[HSE06 (relaxed in HSE06)] fluorine substituting for oxygen in amorphous indium zinc oxide with In:Zn = 1:1, original O-site coordination: 1 Zn + 3 In at 1.93, 2.11, 2.13 and 2.62 Å, respectively (remark: a learned potential made the glass; not checked against measurements; one site in one model): (-/+) level's depth below the conduction band minimum = -1.40 eV
[HSE06-D3//r2SCAN+rVV10] HNMe2 adsorbed on fluorinated bixbyite In2O3(111), with 3.4 bridging F per nm², coverage 0.56 per nm², intact (remark: not checked against measurements): E_slab+ads − E_slab − E_ads,free = -1.57 eV
[r2SCAN] an interstitial O2 molecule in amorphous InGaZnO4 (cooled at 3 K/ps), at a site beside a void where it rests at charge 0 as a triplet O2 molecule, with O bonded to no metal, and O bonded to no metal (remark: a learned potential made the glass; not checked against measurements, and a related check on crystals missed; one site in one model): (2-/0) level's depth below the conduction band minimum = 0.28 eV, (-/0) level's depth below the conduction band minimum = 0.36 eV, (2-/-) level's depth below the conduction band minimum = 0.19 eV
[r2SCAN] polar orthorhombic ZrO2 (space group 29) with cation-site Ga at 6.25% and compensating O vacancies on 1.56% of the O sublattice, (001) film, ε_xx = ε_yy = +2%, single SQS cell (Zr30Ga2O63) (remark: not checked against measurements; the polar phase is strongly distorted): direction-averaged clamped-strain static permittivity = 31.1, static relative permittivity ε_r along the film normal at constant strain = 36.4, tr(ε_∞)/3 = 4.93, static dielectric tensor component ε_11 at fixed strain, with 1 along the long axis a = 21.9, static dielectric constant along b at fixed strain = 35.0, static dielectric tensor component ε_33 at fixed strain, with 3 along the polar axis c = 36.4
[HSE06] Ta vacancy in a stack of amorphous Al2O3 between TaN(001) electrodes with 4.8 more O per nm², topmost electrode plane facing the oxide at interface 1, 5 N + 1 O ligands, N_s = 8.0×10¹³ cm⁻² (remark: one site in one model; a hybrid's energy for a metal is a doubtful reference; not checked against measurements): formation energy at the electrode's Fermi level (against bcc Ta) = 1.31 eV
[r2SCAN+rVV10] P21/c monoclinic phase of Hf0.5Zr0.5O2 with Zn dopants at 3.12% of cation sites and charge-neutralizing O vacancies at 1.56% of sites, σ = 0, single SQS configuration, Zr16Hf15ZnO63 (remark: not checked against measurements): ΔE relative to the polar Pca2_1 phase = -37.9 meV per formula unit
[r2SCAN] In-Ga-O in the amorphous phase (In:Ga at. ratio 1:1), In atom (bonded to 6 O; 2.69 Å from the defect) at interstitial H (charge -1; as a hydroxyl; nearest metals In at 2.7 Å, In at 2.7 Å, Ga at 2.9 Å, In at 3.0 Å and In at 3.0 Å) (remark: not checked against measurements; a learned potential made the glass; metals trap two of the electrons, and in HSE06 such forms are almost never as stable as charge +1; without the cell's charged background, about 0.2 eV higher per unit of positive charge; with the core hole its sign may differ): In 1s BE shift (initial state only) vs. mean In BE of the defect-free film = -0.24 eV, ΔE_B(In 1s, initial state) with respect to the same site in the defect-free cell = -0.01 eV
[HSE06] α-quartz SiO2 (space group P3221), B on Si's site next to Mg on Si's site, charge -2, spin 1/2, about C1 symmetry, nucleus: Si with 4 O at 1.59 to 1.62 Å, 3.48 Å from the atom with the most spin: spin density integrated over the atom's Voronoi cell = 0.001 electrons, N_d↑ − N_d↓ in the atom's PAW sphere = 0.001 electrons